Computed values

PBEsol on r²SCAN+rVV10 geometries predicts that a slab model of the monoclinic ZrO$_{2}$ ($\bar{1}$11) surface (P21/c, free-standing, 6 cation layers) (bare, 1 Al_Zr and 1 F_O per surface cell of 44 Å², dopants in the cation layer just below the surface) (remark: not checked against measurements) has an E$_{sol}$ per Al (corundum + HF → monoclinic ZrO$_{2}$ + H$_{2}$O) of 0.282 eV per Al and a doping-induced change in the vacuum level difference (dopant-side surface minus opposite surface) of 0.04 eV.